Ga₂SbAs [I4̄2d] by r2SCAN+SOC (remark: The undoped crystal's own electrons and holes change the coefficient by 10 μV/K or more up to 10¹⁸ per cm³ at 900 K, and the second set's often at heavier doping and lower temperature too. Those values hang on the gap, and on giving electrons and holes the same relaxation time. r2SCAN usually makes a gap too narrow. HSE06 gives these bands a gap of 0.97 eV) -> undoped carriers of each sign (300 K) 2.3e+13 per cm³, undoped carriers of each sign (600 K) 2.1e+16 per cm³, undoped carriers of each sign (900 K) 4e+17 per cm³
CaFe2O4-type Dy₂BaS₄, temp. 300 K by r2SCAN+rVV10 -> frequency below which heat is carried in 100 nm grains (50%) 58 cm-1, frequency below which heat is carried in 100 nm grains (90%) 112 cm-1